DFT results

Mo3Rh (Fm-3m) was studied in DFT-PBEsol, where its heat of formation equals 0.20 eV per atom.
Within DFT-PBEsol, K2CdO2 (I4/mmm) is found to have an average electron effective mass of 0.69 m_e.
Cd4SSeTe2 (P-42m) was studied in Stillinger-Weber (force field), where its mean atomic volume equals 29.9 Å³ per atom.
Within MS-B86bl, Mg2NiN2 (C2/m) (+3% biaxial strain in the (001) plane) is found to have a density of states within about 0.2 eV of the Fermi energy of 0.129 states/eV per atom.
Within DFT-r2SCAN, RuCu8 (I4/mmm) (at 12 GPa) (remark: without LO-TO splitting) is found to have a top zone-centre optical mode of 269 cm⁻¹.
Within r2SCAN+D3(BJ)+SOC, MgYSn2 (I4/mmm) is found to have a mean atomic volume of 24.0 Å³ per atom.
MgCu2GeSe3Te (Cm) (on the lattice of MgCu2SiSe3Te) was studied in r2SCAN+D3(BJ), where its computed lowest direct band-gap energy E_dir equals 0.502 eV.
Within DFT-PBEsol, ordered Ta0.5Nb0.5As (Imm2) (remark: without LO-TO splitting) is found to have a top zone-centre optical mode of 276 cm⁻¹.